DFT results

[DFT (PBE)] ScTcC₂ (space group R3̄m, rhombohedral): magnetic moment per atom = 0.00 μB/atom
[r²SCAN+rVV10] CsMgI₃ (space group P6₃/mmc, hexagonal): magnetic moment per atom = 0.00 μB/atom
[r2SCAN meta-GGA] Pt₃CdGa₂ (space group P4/mmm, tetragonal): magnetic moment per atom = 0.00 μB/atom
[r²SCAN+D4] CuNb₂Se₄ (space group P3m1, trigonal): magnetic moment per atom = 0.00 μB/atom
[rev-vdW-DF2] Ca2AgSbTe4 (space group Cmmm): magnetic moment per atom = 0.00 μB/atom
[r2SCAN meta-GGA] Nb5W (space group P-3m1): magnetic moment per atom = 0.00 μB/atom
[r2SCAN meta-GGA] SrPtP₂ (space group Cmcm, orthorhombic): magnetic moment per atom = 0.00 μB/atom
[r²SCAN+rVV10] Rb₄ZnSb₂ (space group R3̄m, rhombohedral): magnetic moment per atom = 0.00 μB/atom
[r²SCAN+rVV10] Pt₂InSe₃ (space group P3̄m1, trigonal): magnetic moment per atom = 0.00 μB/atom
[DFT (PBEsol)] Th₂Sb₂AsS (space group P4mm, tetragonal): magnetic moment per atom = 0.00 μB/atom
[r²SCAN+rVV10] Th(CN₂)₂ (space group I4/mcm, tetragonal): magnetic moment per atom = 0.00 μB/atom
[r²SCAN+rVV10] TlSnCl₃ (space group Cc, monoclinic): magnetic moment per atom = 0.00 μB/atom
[r²SCAN+rVV10] SrBiO₂Cl (space group P4/mmm, tetragonal): magnetic moment per atom = 0.00 μB/atom
[r2SCAN meta-GGA] CsB₂C₄ (space group P6̄2m, hexagonal): magnetic moment per atom = 0.00 μB/atom
[r2SCAN meta-GGA] Pb3O2(CO3) (space group Pnma): magnetic moment per atom = 0.00 μB/atom
[r2SCAN meta-GGA] BeSi₂CN₂ (space group Cm, monoclinic): magnetic moment per atom = 0.00 μB/atom
[r²SCAN+rVV10] C11b NbSi₂: magnetic moment per atom = 0.00 μB/atom
[r²SCAN+rVV10] Mg₂Cu (space group Pnma, orthorhombic): magnetic moment per atom = 0.00 μB/atom
[r2SCAN meta-GGA] CuNi3O4 (space group Cmmm) (remark: the magnetic order is undecided): magnetic moment per atom = 0.00 μB/atom
[r²SCAN+rVV10] ReCu₃Al₂ (space group P4/nmm, tetragonal): magnetic moment per atom = 0.00 μB/atom
[r2SCAN meta-GGA] Zr₃TiO₈ (space group Fmm2, orthorhombic): magnetic moment per atom = 0.00 μB/atom
[r2SCAN meta-GGA] NbP₃O₁₀ (space group P2₁/c, monoclinic): magnetic moment per atom = 0.00 μB/atom
[r²SCAN+D3] NaNH₂ (space group Fddd, orthorhombic): magnetic moment per atom = 0.00 μB/atom
[DFT (PBEsol)] Ca2MgTl3 (space group P4/mmm): magnetic moment per atom = 0.00 μB/atom